Simulation summary

| Crystal | Case | Theory | Remark | Result |
|---|---|---|---|---|
| reaction Co(iPr-amd)2* + H* → Co(iPr-amd)* + HiPr-amd* on Si-terminated CoSi2(111) | HiPr-amd: N,N'-diisopropylacetamidine, iPr-amd: N,N'-diisopropylacetamidinate | harmonic transition-state theory on rev-vdW-DF2 | this method missed its lab check on barriers; the path may rise further; the barrier may be far too high, as the path may not begin at the reactant's lowest pose; only an estimate, as no saddle converged | log₁₀(k$_{1}$/s⁻¹), forward step, per site with θ = 1 for each adsorbed reactant, T = 200 °C 0.3; log₁₀(k$_{1}$/s⁻¹), forward step, per site with θ = 1 for each adsorbed reactant, T = 300 °C 2.8; log₁₀(k$_{1}$/s⁻¹), forward step, per site with θ = 1 for each adsorbed reactant, T = 400 °C 4.5; log10 of the reverse rate coefficient in s⁻¹ per surface site at 300 °C, for unit coverages of the reacting species -19.1 |
| Ti(C$_{6}$H$_{6}$)$_{2}$* → Ti(C$_{6}$H$_{6}$)* + C$_{6}$H$_{6}$* on TiSi(210) (Si-term., b < c < a) | - | harmonic transition-state theory on rev-vdW-DF2 | this method missed its lab check on barriers; DFT didn't follow the whole path | log10 of the forward rate coefficient in s⁻¹ at 200 °C 6.1; log10 of the forward rate coefficient in s⁻¹ at 300 °C 7.2; log10 of the forward rate coefficient in s⁻¹ at 400 °C 7.9; log10 of the reverse rate coefficient in s⁻¹ per surface site at 300 °C, for unit coverages of the reacting species 0.5; log10 of the reactive sticking coefficient at 300 °C -1.0 |
| reaction MoCpN* → MoN* + (Cp)* on Mo(111) | - | harmonic transition-state theory on optB88-vdW//rev-vdW-DF2 | the same calculation in rev-vdW-DF2 missed its lab check on barriers; DFT didn't follow the whole path | log10 of the forward rate coefficient in s⁻¹ at 200 °C 3.3; log10 of the forward rate coefficient in s⁻¹ at 300 °C 5.0; log10 of the forward rate coefficient in s⁻¹ at 400 °C 6.2; log10 of the reverse rate coefficient in s⁻¹ per surface site at 300 °C, for unit coverages of the reacting species 8.3 |
| the reaction Ta(CH3)2Cl* → Ta(CH3)Cl* + CH3* on Si-terminated TaSi2(10-12) | - | harmonic transition-state theory on r²SCAN+rVV10//rev-vdW-DF2 | the same calculation in rev-vdW-DF2 missed its lab check on barriers; the surface itself rearranges | log10 of the forward rate coefficient in s⁻¹ at 200 °C 4.6; log10 of the forward rate coefficient in s⁻¹ at 300 °C 6.0; log10 of the forward rate coefficient in s⁻¹ at 400 °C 7.0 |
| the reaction CH3CC* → CH2CC* + H* on Ru(0001) | - | harmonic transition-state theory on r²SCAN+rVV10//rev-vdW-DF2 | the same calculation in rev-vdW-DF2 missed its lab check on barriers | log10 of the forward rate coefficient in s⁻¹ at 200 °C 6.6; log10 of the forward rate coefficient in s⁻¹ at 300 °C 7.7; log10 of the forward rate coefficient in s⁻¹ at 400 °C 8.5; log10 of the reverse rate coefficient in s⁻¹ per surface site at 300 °C, for unit coverages of the reacting species 7.6 |
| dissociation of adsorbed CH$_{2}$CH into adsorbed CH$_{2}$ and CH on Si-terminated C49 TiSi$_{2}$(021) (lattice parameters a < c < b) | - | harmonic transition-state theory on rev-vdW-DF2 | this method missed its lab check on barriers; the barrier may be too low, as DFT didn't follow the whole path | log10 of the forward rate coefficient in s⁻¹ at 200 °C 4.4; log10 of the forward rate coefficient in s⁻¹ at 300 °C 5.9; log10 of the forward rate coefficient in s⁻¹ at 400 °C 6.9; log10 of the reverse rate coefficient in s⁻¹ per surface site at 300 °C, for unit coverages of the reacting species 2.6 |
| reaction Ir(EtCp)(chd)* → Ir(cyclo[C(CHCH3)CHCHCHCH])(chd)* + H* on Ir(111) | chd: 1,3-cyclohexadiene | harmonic transition-state theory on r²SCAN+rVV10//rev-vdW-DF2 | the same calculation in rev-vdW-DF2 missed its lab check on barriers | log10 of the forward rate coefficient in s⁻¹ at 200 °C 7.9; log10 of the forward rate coefficient in s⁻¹ at 300 °C 9.0; log10 of the forward rate coefficient in s⁻¹ at 400 °C 9.8; log10 of the reverse rate coefficient in s⁻¹ per surface site at 300 °C, for unit coverages of the reacting species -19.7; log10 of the reactive sticking coefficient at 300 °C 0.0 |
| reaction Cu(dmap)2* → Cu(CH3N(CH3)CH2CH(CH2)O)(dmap)* + H* on Al-terminated θ-CuAl2(001) precovered with 21.9 Cu per nm² | 1.83 nm² cell, dmap: 1-dimethylamino-2-propoxide | harmonic transition-state theory on optB88-vdW//rev-vdW-DF2 | the same calculation in rev-vdW-DF2 missed its lab check on clean surfaces' barriers; the surface itself rearranges; a bond is so stretched that an adsorbate may be little more than its pieces; the layer has a lower arrangement that the search missed; the barrier may be far too high, as the path may not begin at the reactant's lowest pose; the layer rearranges into a lower form than its reference; the layer is metastable; may be too fast, as any rise to the separated fragments isn't counted | log10 of the forward rate coefficient in s⁻¹ at 200 °C -6.7; log10 of the forward rate coefficient in s⁻¹ at 300 °C -3.3; log10 of the forward rate coefficient in s⁻¹ at 400 °C -0.9 |
| surface step WBr5* + Si* ⟶ WBr4* + SiBr* on tetragonal WSi2(112) terminated by Si | - | harmonic transition-state theory on rev-vdW-DF2 | this method missed its lab check on barriers; further bonds break past the saddle | log₁₀(k$_{1}$/s⁻¹), forward step, per site with θ = 1 for each adsorbed reactant, T = 200 °C 3.5; log₁₀(k$_{1}$/s⁻¹), forward step, per site with θ = 1 for each adsorbed reactant, T = 300 °C 5.1; log₁₀(k$_{1}$/s⁻¹), forward step, per site with θ = 1 for each adsorbed reactant, T = 400 °C 6.2 |
| the reaction C2H2* → 2 CH* on Rh(111) precovered with 4.0 I per nm² | 1.01 nm² cell | harmonic transition-state theory on rev-vdW-DF2 | this method missed its lab check on clean surfaces' barriers; only an estimate, as no saddle converged | log10 of the forward rate coefficient in s⁻¹ at 200 °C 7.8; log10 of the forward rate coefficient in s⁻¹ at 300 °C 8.7; log10 of the forward rate coefficient in s⁻¹ at 400 °C 9.3; log10 of the reverse rate coefficient in s⁻¹ per surface site at 300 °C, for unit coverages of the reacting species 4.3 |
| elementary step OH(ads) → H(ads) + O(ads) on the Si-terminated (011) surface of MnP-type RhSi (axes b < a < c) | - | harmonic transition-state theory on r²SCAN+rVV10//rev-vdW-DF2 | the same calculation in rev-vdW-DF2 missed its lab check on barriers | log10 of the forward rate coefficient in s⁻¹ at 200 °C -3.4; log10 of the forward rate coefficient in s⁻¹ at 300 °C -0.6; log10 of the forward rate coefficient in s⁻¹ at 400 °C 1.4; log10 of the reverse rate coefficient in s⁻¹ per surface site at 300 °C, for unit coverages of the reacting species 9.2 |
| reaction Al(N(CH3)2)2(dmap)* → Al(N(CH3)2)(dmap)* + N(CH3)2* on Al/Ni-terminated NiAl(110) | dmap: 1-dimethylamino-2-propoxide | harmonic transition-state theory on rev-vdW-DF2 | this method missed its lab check on barriers | log10 of the forward rate coefficient in s⁻¹ at 200 °C 6.6; log10 of the forward rate coefficient in s⁻¹ at 300 °C 7.5; log10 of the forward rate coefficient in s⁻¹ at 400 °C 8.2; log10 of the reverse rate coefficient in s⁻¹ per surface site at 300 °C, for unit coverages of the reacting species 8.2; log10 of the reactive sticking coefficient at 300 °C 0.0 |